DFT results

According to r2SCAN, a Si-on-In substitution next to a Be-on-Ga substitution (SiIn–BeGa) in CuAu-I ordered GaInAs$_{2}$ (In and Ga in alternate (001) planes (the real alloy is mostly random), charge 0) (remark: such values missed their lab check, which had only other elements; one k-point can split like atoms by about 0.3 eV) has a ΔE$_{B}$(Ga 2p) relative to the perfect crystal (initial state, mean of 2 atoms 3.5 Å from the defect centre) of 0.08 eV, a ΔE$_{B}$(In 3d) relative to the perfect crystal (initial state, mean of 2 atoms 3.5 Å from the defect centre) of 0.01 eV, an In 3d initial-state CLS (binding-energy scale, perfect-crystal reference) of one atom at a distance of 4.6 Å from the defect centre of -0.08 eV, a Ga 2p initial-state CLS (binding-energy scale, perfect-crystal reference) of one atom at a distance of 5.4 Å from the defect centre of -0.10 eV, an In 3d initial-state CLS (binding-energy scale, perfect-crystal reference) of one atom at a distance of 5.5 Å from the defect centre of -0.09 eV and a Ga 2p initial-state CLS (binding-energy scale, perfect-crystal reference) of one atom at a distance of 6.2 Å from the defect centre of 0.17 eV.

At the r2SCAN level, interstitial Ga next to an In-on-Ga substitution (Ga$_\text{i}$–In$_\text{Ga}$) in α-GaN (charge +1) (remark: such values missed their lab check, which had only other elements) shows a Ga 2p initial-state CLS (binding-energy scale, perfect-crystal reference) of one atom at a distance of 3.9 Å from the defect centre of 0.91 eV.

According to r2SCAN, a N-on-As substitution next to a Ga-on-As antisite defect (NAs–GaAs) in zinc-blende GaAs (charge -2) (remark: such values missed their lab check, which had only other elements; one k-point can split like atoms by about 0.3 eV) has a Ga 2p initial-state CLS (binding-energy scale, perfect-crystal reference) of one atom at a distance of 1.1 Å from the defect centre of -0.71 eV, a Ga 2p initial-state CLS (binding-energy scale, perfect-crystal reference) of one atom at a distance of 2.0 Å from the defect centre of -2.41 eV, a ΔE$_{B}$(Ga 2p) relative to the perfect crystal (initial state, mean of 2 atoms 2.8 Å from the defect centre) of 0.03 eV, a ΔE$_{B}$(Ga 2p) relative to the perfect crystal (initial state, mean of 2 atoms 3.2 Å from the defect centre) of -1.25 eV, a Ga 2p initial-state CLS (binding-energy scale, perfect-crystal reference) of one atom at a distance of 3.8 Å from the defect centre of 0.00 eV and a Ga 2p initial-state CLS (binding-energy scale, perfect-crystal reference) of one atom at a distance of 4.2 Å from the defect centre of -1.10 eV.

According to r2SCAN, a vacant Sb site next to a Si-on-Sb substitution (VSb–SiSb) in zinc-blende GaSb [F$\bar{4}$3m] (charge 0) (remark: such values missed their lab check, which had only other elements; one k-point can split like atoms by about 0.3 eV) has a Ga 2p initial-state CLS (binding-energy scale, perfect-crystal reference) of one atom at a distance of 1.8 Å from the defect centre of 0.31 eV, an initial-state Ga 2p core-level binding-energy shift relative to the perfect crystal (single atom 3.2 Å from the defect center, lower value of the 2 inequivalent sites at that distance) of -0.29 eV, an initial-state Ga 2p core-level binding energy shift relative to the pristine crystal for an atom 3.2 Å from the defect center (higher value of 2 inequivalent site types at that distance) of 0.36 eV, a Ga 2p initial-state CLS (binding-energy scale, perfect-crystal reference) of one atom at a distance of 3.3 Å from the defect centre of -0.20 eV, a Sb 3d initial-state CLS (binding-energy scale, perfect-crystal reference) of one atom at a distance of 3.5 Å from the defect centre of -0.02 eV and a Ga 2p initial-state CLS (binding-energy scale, perfect-crystal reference) of one atom at a distance of 3.8 Å from the defect centre of 0.57 eV.

At the r2SCAN level, an O-on-P substitution next to a N-on-P substitution (OP–NP) in zinc-blende GaP [F$\bar{4}$3m] (charge +1) (remark: such values missed their lab check, which had only other elements; one k-point can split like atoms by about 0.3 eV) shows a Ga 2p initial-state CLS (binding-energy scale, perfect-crystal reference) of one atom at a distance of 3.8 Å from the defect centre of 0.79 eV, a Ga 2p initial-state CLS (binding-energy scale, perfect-crystal reference) of one atom at a distance of 4.1 Å from the defect centre of 0.67 eV, a ΔE$_{B}$(P 2p) relative to the perfect crystal (initial state, mean of 2 atoms 4.9 Å from the defect centre) of 0.18 eV, a ΔE$_{B}$(P 2p) relative to the perfect crystal (initial state, mean of 2 atoms 5.2 Å from the defect centre) of 0.23 eV and a P 2p initial-state CLS (binding-energy scale, perfect-crystal reference) of one atom at a distance of 5.7 Å from the defect centre of 0.16 eV.